HSE06 predicts that the La_{Al}-Zr_{Al} associate in alpha-aluminium oxide (charge -1, spin 1, about C1 symmetry, nucleus: Al with 6 O at 1.85 to 2.01 Å, 3.47 Å from the atom with the most spin) has a ²⁷Al C_Q of -5.95 MHz, an asymmetry of the EFG tensor of 0.43, a spin density integrated over the atom's Voronoi cell of 0.003 electrons, a s contribution to the site's PAW-sphere spin magnetisation of 0.002 electrons, a PAW-sphere p spin population of the atom of 0.001 electrons and a N_d↑ − N_d↓ in the atom's PAW sphere of 0.001 electrons.

DD-PBE0 on HSE06 geometries gives the Li_{Al}-Zn_{Al} associate in wurtzite aluminium nitride [P6₃mc] (charge 0, spin 3/2, about Cs symmetry, nucleus: Al with 4 N at 1.87 to 1.89 Å, 1.89 Å from the atom with the most spin, mean of 2 alike, the higher in isotropic coupling's size of 2 such) a ²⁷Al C_Q of 3.60 MHz and a spin density integrated over the atom's Voronoi cell of -0.002 electrons.